DFT results

* non-crystalline SiO2 of normal mass density from a bond-switching simulation, reaction Si-O + H2O → Si-OH + H-O of one molecule with one Si-O bond, one scissile bond of 1.63 Å selected for a low-lying transition state, with 4 O around the target Si and 2 Si around the leaving O, whose other bond is at 130° to it: r2SCAN+rVV10 (remark: barely checked against measurements; the glass is a bond-switching model; probably about 0.2 eV too low, to judge by coupled cluster on molecules) transition-state energy (relative to the free gas and the empty glass) 0.34 eV, activation barrier (from the molecule's lowest state beside the bond) 0.65 eV
* amorphous InGaZnO4, O atom (bonded to 1 In, 1 Ga and 2 Zn; to 1 In, 1 Ga and 1 Zn without the defect; 3.06 Å from the defect) at interstitial H (charge -1; as a hydroxyl; nearest metals Zn at 2.4 Å, Ga at 2.5 Å, Ga at 2.7 Å, Zn at 2.9 Å and Zn at 2.9 Å): r2SCAN (remark: such values missed their lab check; a learned potential made the glass; it may ionize in a larger cell; metals trap two of the electrons, and in HSE06 such forms are almost never as stable as charge +1) quadrupole coupling C_Q of ¹⁷O -3.34 MHz, field-gradient asymmetry η 0.36